{"formula": "chlorine substituting for oxygen in amorphous InGaZnO4 generated with a cooling rate of 3 K/ps", "case": "O site, original bond lengths 1.98 Å (Zn) and 2.15, 2.17, 2.19 Å (In)", "xc": "r2SCAN meta-GGA", "remark": "a learned potential made the glass; not checked against measurements; one site in one model; in a larger cell the conduction band may take its electrons; includes a lasting rearrangement of the glass", "(+/-) transition level below the conduction band [eV]": -1.12}